| Compound | System | Functional | Remark | ω_harm (lowest mode of the band) [cm^-1] | Highest harmonic frequency in the band [cm^-1] | Harmonic vibrational frequency for an electric field normal to the surface [cm^-1] | IR frequency in the harmonic approximation, with the E-field along the surface [cm^-1] |
|---|---|---|---|---|---|---|---|
| α-cristobalite SiO2(101) with 4.9 single silanols per nm² | band of the Si-O stretch of OH bonded to Si (mixed with the motion of the slab's own bonds; bend of OH bonded to Si; the higher in wavenumber of 2 such; 6 modes per cell) at the reacting site before the step O-MoOCl3* + H2O → O-MoOCl2(OH)* + HCl (earlier: MoOCl4 binds at O-H and loses Cl as HCl), 1.6 nm² cell | r2SCAN+rVV10 | such values missed their lab check in r2SCAN+rVV10 | 938 | 989 | 978 | 964 |
| β-Si3N4(0001) with 6.0 NH2/nm² and 6.0 NH/nm² | band of the scissor of NH2 bonded to Hf and Si (mixed with the scissor of NH2 bonded to Hf; 3 modes per cell) at the reacting site before the step N-HfCl(NH2)2* + NH3 → N-Hf(NH2)3* + HCl (earlier: HfCl4 binds at N-H and loses Cl as HCl, then NH3 replaces the grafted group's Cl with NH2, releasing HCl (twice)), 1.5 nm² surface cell | r2SCAN+rVV10 | such values missed their lab check in r2SCAN+rVV10 | 1564 | 1594 | 1569 | 1578 |